Calculated properties

low-density a-InGaZnO4 (ρ = 5.24 g/cm³), Ga atom (bonded to 4 O at 1.82 to 1.88 Å), pristine, quenched model 4 by HSE06 on r2SCAN geometries (remark: such values missed their lab check; a learned potential made the glass) → quadrupole coupling C_Q of ⁷¹Ga 15.1 MHz